formula; space group; case; experiment; theory; remark; result
triclinic Sr₁₀O₁₇As₄; P1, no. 1; -; -; hybrid DFT (HSE06); -; volume per atom 17.6 Å3/atom
triclinic ordered Hf₀.₂₅Zr₀.₇₅O₂; P1, no. 1; -; -; hybrid DFT (HSE06); -; "calculated smallest direct gap 5.74 eV; bandgap calculated with spin–orbit coupling (SOC) 5.53 eV"
KSc8B12; Pmma; -; -; r2SCAN+rVV10; -; volume per atom 14.5 Å3/atom
Cr2Mn2SiB4; Immm; -; -; DFT (r2SCAN); -; formation enthalpy -0.39 eV atom⁻¹
tetragonal Cs₂N₃I; I4/mmm, no. 139; -; -; r2SCAN+rVV10; -; "density ρ 4.09 g cm⁻³; decomposition energy ΔEd (compound minus competing phases) -5 meV/atom; cohesive energy per atom 3.67 eV atom⁻¹"
rhombohedral TaTi₂P₆TeO₂₄; R3, no. 146; -; -; r2SCANh; -; calculated energy gap 3.11 eV
orthorhombic ordered Mg₀.₅Zn₀.₅O; Pna2₁, no. 33; -; Mg0.5Zn0.5O (alloy): band gap 4.5 eV (film); hybrid DFT (HSE06); -; calculated energy gap 3.92 eV
orthorhombic Co₂Mn₅N; Cmmm, no. 65; -; -; DFT (r2SCAN); -; bulk modulus B 128 GPa
Li6MgTe4; P42/nmc; -; -; optB86b-vdW; -; "density ρ 3.44 g cm⁻³; decomposition energy ΔEd (compound minus competing phases) 19 meV/atom"
monoclinic TaAlO₄; C2/m, no. 12; -; -; hybrid DFT (HSE06); -; calculated smallest direct gap 6.08 eV
Si9N11; P6/m; -; -; DFT (r2SCAN); -; "density ρ 2.77 g cm⁻³; decomposition energy ΔEd (compound minus competing phases) 122 meV/atom; cohesive energy per atom 5.85 eV atom⁻¹"
monoclinic GaZnAgS₃; Cm, no. 8; -; -; r2SCAN+rVV10; -; volume per atom 20.6 Å3/atom
Ti5Re3OsPd; P4mm; (001) surface; -; DFT (r2SCAN); -; specific surface energy 1.93 J m-2
hexagonal Lu₅Si₃C; P6₃/mcm, no. 193; (11-22) surface plane; -; DFT (r2SCAN); -; specific surface energy 1.35 J m-2
Sr2SnSe3; C2/c; -; -; DFT (r2SCAN); -; bulk modulus B 47 GPa
tetragonal Al₂FeTe₄; I-4, no. 82; -; -; DFT (r2SCAN); -; bulk modulus B 32 GPa
tetragonal TiB₂; I4₁/amd, no. 141; (112) surface plane; -; DFT (r2SCAN); -; specific surface energy 3.24 J m-2
orthorhombic Be₃MgTe₄; Pmn2₁, no. 31; -; -; r2SCAN+rVV10; -; "effective electron mass mn* in the direction of lowest mass 0.18 m_0; heaviest principal electron mass 1.16 m_0; vertical energy gap from the conduction band edge to the next band up 0.47 eV; minimum energy separation to the next conduction band for states near the CBM 0.03 eV; splitting between the spin-up and spin-down conduction band minima 0.00 eV; minimum eigenvalue of the hole effective-mass tensor 0.45 m_0"
monoclinic Al₃Ga₅SiO₁₄; Cm, no. 8; -; -; DFT (r2SCAN); -; total magnetic moment per atom 0.00 μB/atom
tetragonal BiSrO₂Cl; I4mm, no. 107; -; -; r2SCAN+rVV10; -; "density ρ 6.20 g cm⁻³; cohesive energy per atom 4.56 eV atom⁻¹"
ZrCuSiAs-type ZnLaAsO; -; (103) surface plane; -; DFT (r2SCAN); may be polar; specific surface energy 0.88 J m-2
orthorhombic Ni₂VTa₃; Fmm2, no. 42; -; -; DFT (r2SCAN); -; formation enthalpy -0.18 eV atom⁻¹
Ag4CrF7; P21; -; -; DFT (r2SCAN); -; "G-modulus 7 GPa; Young's modulus of elasticity 19 GPa"
hollandite-type Ti₆BaO₁₂; I4/m, no. 87; -; -; hybrid DFT (HSE06); -; volume per atom 12.1 Å3/atom